First-principles data

titanium impurity at the CSL Σ5 (210)[001] symmetric tilt boundary in fcc iridium, X_Ir substitutional at the GB, distance to GB plane 3.7 Å, one X atom per 0.83 nm² by r2SCAN meta-GGA (remark: this method missed its lab check) => segregation energy from a substitutional site in bulk Ir (negative if bound) 0.09 eV